Simulation summary

GeLa<sub>4</sub>Si<sub>3</sub> (Pmm2) by PET-MAD-S 1.6 (machine-learned potential) => volume 25.8 Å³ per atom